At the HSE06 level, Zn₃Hg₃CdTe₇ (R3m) shows a calculated widest gap near the Fermi level of 0.718 eV and a calculated gap between filled and empty levels of 0.718 eV.

At the HSE12 level, Bi incorporated on the Mg sublattice in SnCuMgS₄ (Imma) (substitution level 1/4) shows a density of states within about 0.4 eV of the Fermi level of 0.317 states/eV per atom.